DFT results

DFT-r2SCAN gives In1 Lu3 N2 [#194] a mean atomic volume of 17.3 Å³ per atom.
SevenNet-l3i5 (machine-learned potential) gives Mn3Fe2Co3 [Pmm2] a mean atomic volume of 10.6 Å³ per atom.
PET-OMat-S (machine-learned potential) predicts that Nb5P [Cmmm] has a mean atomic volume of 17.2 Å³ per atom.
DFT-HSE06 gives Cr4 Mo1 [#166] a mean atomic volume of 12.1 Å³ per atom.